According to r2SCAN, Hf2Ta4C5 (space group C2/c) has an E_form of -0.86 eV/atom. At the r2SCAN+rVV10 level, Hg2CdZnTe4 (space group I-4) shows an E_form of -0.34 eV/atom.